First-principles data

HSE06 predicts that extra O atom at an interstitial site near the amorphous HfO<sub>2</sub>/amorphous InGa<sub>3</sub>Zn<sub>2</sub>O<sub>8</sub> interface (1.1 Å into the amorphous InGa3Zn2O8 from interface 1, bonded to 1 Hf + 1 O at charge +2, bonded to 1 Ga + 1 Hf + 1 In at charge -2) (remark: one site in one model; a metastable level; the glass itself may hold the carrier; includes a wider rearrangement of the stack; not converged with the cell's size; this method missed its lab check) has a (0/-1) charge transition level above the a-InGa<sub>3</sub>Zn<sub>2</sub>O<sub>8</sub> VBM of 2.30 eV, a CTL (0/-1) depth below the a-InGa<sub>3</sub>Zn<sub>2</sub>O<sub>8</sub> CBM of 0.56 eV, a (0/-1) charge transition level above the a-HfO<sub>2</sub> VBM of 1.77 eV and a CTL (0/-1) depth below the a-HfO<sub>2</sub> CBM of 3.78 eV. binary-encounter-Bethe (BEB) theory on Hartree-Fock orbitals with an ωB97M-V threshold predicts that gaseous IrCp(vtms) (name: (cyclopentadienyl)(vinyltrimethylsilane)iridium) (remark: not checked against measurements) has a total ionization cross section at an incident electron energy of 50 eV of 32.6 Å², a total ionization cross section at an incident electron energy of 70 eV of 34.2 Å², a total ionization cross section at an incident electron energy of 100 eV of 33.1 Å², a total ionization cross section at an incident electron energy of 200 eV of 26.1 Å², a total ionization cross section at an incident electron energy of 500 eV of 15.2 Å² and a total ionization cross section at an incident electron energy of 1000 eV of 9.18 Å².